| compound | space group | case | method | result | measured |
|---|---|---|---|---|---|
| GeSi3C4 | P3m1 | on the lattice of SnSi3C4 | PBE | stiffness matrix element C33 387.9 GPa; stiffness matrix element C44 136.3 GPa | - |
| WZ indium monophosphide | - | - | r2SCAN | stiffness matrix element C33 135.6 GPa; stiffness matrix element C44 28.14 GPa; polycrystalline Poisson's ratio ν (Hill average) 0.287; Vickers hardness HV from an empirical formula 5.109 GPa; vL (polycrystal) 4.910 km s⁻¹; transverse acoustic velocity vT in polycrystalline form 2.684 km s⁻¹ | InP (F-43m): microindentation hardness = 4.3 GPa (300 K), longitudinal speed of sound = 5.13 km/s, transverse speed of sound = 3.1 km/s; InP (zincblende, F-43m): Poisson's ratio = 0.369 (single crystal, 300 K, stress and transverse strain within {111} plane, from measured elastic constants, ultrasonic wave velocities) |
| WPb2 | No. 180 | - | PBE | stiffness matrix element C33 180.8 GPa; stiffness matrix element C44 31.83 GPa; polycrystalline Poisson's ratio ν (Hill average) 0.352; vL (polycrystal) 3.020 km s⁻¹; transverse acoustic velocity vT in polycrystalline form 1.444 km s⁻¹; elastic Debye temperature θD 170.5 K | - |
| indium(II) telluride | No. 194 | - | PBE+D3(BJ) | stiffness matrix element C33 35.53 GPa; stiffness matrix element C44 9.03 GPa | - |
| WMoN2 | No. 194 | - | PBEsol | stiffness matrix element C33 812.9 GPa; stiffness matrix element C44 226.4 GPa | - |
| KNaLi2Se2 | No. 99 | - | PBE+D3(BJ) | stiffness matrix element C33 40.61 GPa; stiffness matrix element C44 12.79 GPa; polycrystalline Poisson's ratio ν (Hill average) 0.272; vL (polycrystal) 4.145 km s⁻¹; transverse acoustic velocity vT in polycrystalline form 2.321 km s⁻¹; elastic Debye temperature θD 277.0 K | - |
| Cd3SSeTe | No. 156 | - | r2SCAN | stiffness matrix element C33 80.07 GPa; stiffness matrix element C44 12.71 GPa; polycrystalline Poisson's ratio ν (Hill average) 0.359; vL (polycrystal) 3.584 km s⁻¹; transverse acoustic velocity vT in polycrystalline form 1.679 km s⁻¹; elastic Debye temperature θD 181.9 K | - |
| Li2NbPO6 | No. 146 | - | PBE | stiffness matrix element C33 116.0 GPa; stiffness matrix element C44 17.98 GPa; polycrystalline Poisson's ratio ν (Hill average) 0.296; vL (polycrystal) 6.133 km s⁻¹; transverse acoustic velocity vT in polycrystalline form 3.299 km s⁻¹; elastic Debye temperature θD 511.6 K | - |